Computed values

## LiTiPtAl in F-43m
PBEsol+DMFT results
largest persistent d-electron local moment in the paramagnet: 0.000 μB
maximum equal-time d-shell moment: 1.625 μB

## silica (SiO2) in C2, No. 5
DD-r2SCANH results
calculated bandgap: 10.63 eV
experimental value: SiO2 (amorphous): band gap 8.8 eV (photoconductivity threshold taken as the gap)

## Sc3PdGa2 in P4/mmm, No. 123
DFT (r2SCAN) results
a-axis lattice constant: 3.346 Å
lattice parameter c: 9.859 Å
D_calc: 5.726 g/cc
mean NN distance: 2.875 Å

## SrRhGa in P4/nmm, No. 129, (001) in-plane biaxial strain of +1.5%
r2SCAN+SOC results
volume: 24.3 A^3/atom

## KMoCl6 in R-3
DFT-LDA results
calculated bandgap: 0.00 eV

## InP in P42/mnm
DFT (r2SCAN) results
B_0: 63 GPa
experimental value: InP (cubic, F-43m): bulk modulus 71 GPa

## SrAg2Te2 in P-3m1, No. 164
hybrid DFT (HSE06) results
remark: doubtful: the cell is unstable against strain in DFT
B_0: 41 GPa

## infinite-layer CaCuO2, (110) in-plane biaxial strain of -1.6%
DFT (r2SCAN) results
density of states within about 0.2 eV of the Fermi energy: 0.171 states/eV per atom
avg. Fermi velocity v_F: 6.827 10⁵ m/s
isotropically averaged Drude plasma energy: 4.420 eV
directionally averaged resistivity–mean free path product: 18.05 10⁻¹⁶ Ω m²
E_strained − E_unstrained: 5.509 meV/atom
average in-plane stress (σ_xx + σ_yy)/2 (tensile > 0): -4.901 GPa